Calculated properties

We ran DFT-PBEsol on diffusion of C along the fcc Ir Σ5 (310)[001] symmetric tilt GB (remark: the same calculation in r2SCAN missed its lab check) and found that its E_seg relative to the most stable bulk Ir site (negative = bound) is -1.85 eV.